{"formula": "triclinic SnCd2Se3S", "sg": "P1, no. 1", "xc": "DFT (LDA)", "remark": "doubtful: it includes the strain energy of another functional's geometry", "energy of mixing from Cd2SnSe4 and Cd2SnS4 in the I-4 structure [meV/atom]": 1.629}